Calculated properties

When a Ge₃Si₂(001) slab in I4₁/amd (13.9 Å film, hydrogen-capped) is calculated with hybrid DFT (HSE06), the calculated VBM–CBM gap is 1.56 eV. In the lab, Si0.4Ge0.6 (alloy, amorphous) shows an optical gap of 1.41 eV (film, hydrogenated alloy).